Formula & Space group & Case & Theory & Computed Eg^dir [eV] \\
\hline
dipotassium telluride & Fm-3m & (111)-oriented surface, 19.0 Å film & rSCAN & 2.487 \\
ordered AlP0.75As0.25 & Cm & (010)-oriented surface, 9.8 Å film & DFT-HSE06 & 1.863 \\